{"formula": "BaSrMnS₃", "sg": "Pnma, no. 62", "xc": "r²SCAN+rVV10", "atomic volume [Å3/atom]": 25.3}